Calculated properties

We ran rev-vdW-DF2 on CNH2 adsorbed on the Co(0001) surface (remark: this method missed its lab check) and found that its formation energy relative to CH4(g), NH3(g) and H2(g) is 1.02 eV. We ran HISS on a manganese substitutional in Ge (net spin 4 μB at charge -1 and 5 μB at charge -2) (remark: such values missed their lab check) and found that its E(q = -1, Req of q = -2) − E(q = -1, Req of q = -1) is 0.07 eV, its dimensionless Huang–Rhys coupling constant S for the defect relaxing in charge state -1 from its charge -2 geometry is 5.2, its effective phonon energy at charge -1, -1/-2 configuration coordinate is 13 meV, its E(q = -2, Req of q = -1) − E(q = -2, Req of q = -2) is 0.09 eV, its dimensionless Huang–Rhys coupling constant S for the defect relaxing in charge state -2 from its charge -1 geometry is 6.1 and its effective phonon energy at charge -2, -1/-2 configuration coordinate is 14 meV. We ran r²SCAN-D4//ωB97X-D3(BJ) on the gas-phase dissociative electron attachment e⁻ + AlMe3(thf) → AlMe2(thf) + CH3⁻ (thf: tetrahydrofuran) (remark: not checked against measurements) and found that its thermodynamic threshold energy at 0 K is 3.51 eV. When an O atom (bonded to 3 Al at 1.76 to 1.79 Å; 1.4 Å into the amorphous Al2O3 from the interface) in a stack of amorphous Al2O3/amorphous In3GaZn2O8 heterostructure is calculated with HSE06 ΔSCF (remark: atoms' shifts narrowly missed their lab check; one small model of the interface; includes this model's interface dipole), the O 1s BE shift (reference: mean peak position inside the amorphous In3GaZn2O8 film) is 1.61 eV. We ran transition-state theory on HSE06-D3(BJ)//r²SCAN+rVV10 on the reaction C4H10O3P* + H2 → BuPO3H2 + H* at a full inhibitor layer of butylphosphonic acid (bound by BuPO3H2 + OH* → PC4H10O3* + H2O; 3.3 per nm²) on amorphous HfO2 with 6.7 OH per 100 Å² of surface (1.19 nm² cell, gas at 10 Pa) (remark: r2SCAN+rVV10 missed its lab check on layers' densities and losses; one patch of a glass that a learned potential made) and found that its kB T² d ln k/dT for the reaction from the adsorbed state at 250 °C is 1.82 eV, its log10(k/s⁻¹) from the adsorbed state at 250 °C is -9.0 and its log10 of the probability of reaction per gas-surface collision at 250 °C is -30.8. When dissociation of adsorbed Rh(CO) into Rh* and CO* on Rh(111) is calculated with harmonic transition-state theory on r²SCAN+rVV10//rev-vdW-DF2 (remark: the same calculation in rev-vdW-DF2 missed its lab check on barriers; the slab's lower magnetic state isn't used), the log10 k_fwd (s⁻¹) at 200 °C is 9.6, the log10 k_fwd (s⁻¹) at 300 °C is 10.2, the log10 k_fwd (s⁻¹) at 400 °C is 10.6 and the log₁₀(k_−1/s⁻¹), reverse step, per site with θ = 1 for each reacting adsorbate, T = 300 °C is 11.7. When a Zn atom (neighbours O at 1.94, 1.97, 2.01 and 2.02 Å; nearest metal Ga at 3.17 Å; 5.7 Å from the defect) at an O vacancy holding one H (charge 0; as H on metal; the missing O was bonded to 1 In, 1 Ga and 2 Zn; nearest metals Ga at 1.6 Å, Zn at 1.9 Å, In at 2.6 Å, Zn at 2.6 Å and Zn at 3.6 Å) in amorphous In-Ga-Zn-O (In:Ga:Zn = 1:3:2) is calculated with DFT-r2SCAN (remark: a learned potential made the glass; it may ionize in a larger cell; this form is never the stable one in HSE06), the site-projected s spin magnetisation (PAW sphere) is 0.004 electrons, the p component of the local spin magnetization in the PAW sphere is 0.002 electrons and the net spin of d character in the atom's projector augmented-wave sphere is 0.002 electrons. We ran DFT-r2SCAN on wz-AlN:Zn,Hf with 8.33% Zn and 8.33% Hf as percentages of all cation sites ((0001) film at +1% biaxial strain, one quasi-random Al40Zn4Hf4N48 cell, single domain) (remark: the same calculation in r2SCAN+rVV10 missed its lab check) and found that its piezoelectric charge constant d33,f of a clamped film, perpendicular to the film plane is 6.43 pm/V. When SiMe3(NMe2) adsorbed on fluorinated β-Ga2O3(010), with 2.9 terminal F and 8.7 bridging F per nm² (coverage 0.73 per nm², intact) is calculated with RPBE-D3//r²SCAN+rVV10 (remark: not checked against measurements; the surface is metastable, as it has a lower form), the ΔE_ads (negative means binding) is -1.42 eV. We ran rev-vdW-DF2//r²SCAN+rVV10 on bis(ethylcyclopentadienyl)ruthenium adsorbed on a full inhibitor layer of pyrrole (bound by pyrrole → C4H4N* + ½ H2; 4.0 per nm²) on clean (111) surface of copper (1.48 nm² cell) (remark: not checked against measurements) and found that its E_ads of the molecule (negative = bound) is -0.93 eV. We ran DFT-r2SCAN on the (110) antiphase domain boundary with a lateral shift in AlP [F-43m, cubic] (after sliding sideways from the ideal structure, repeated every 30 Å) (remark: not checked against measurements; a shift away from the gap comes only from the repetition) and found that its theoretical band-gap shrinkage is 0.174 eV, its valence band edge shift with respect to the perfect crystal is 0.207 eV and its E_CBM − E_CBM(perfect crystal) is 0.033 eV. We ran PBE0-D3(BJ) on the gas-phase reaction NbCl5 + HF → NbFCl4 + HCl (remark: not checked against measurements; the barrier from the reactants' complex may be much higher) and found that its one-step barrier height in enthalpy at 298 K with respect to the free reactants is 2.9 kJ mol⁻¹ and its activation entropy ΔS‡ at 298 K and 1 bar, elementary step, referenced to the isolated reactants is -137 J/(mol K).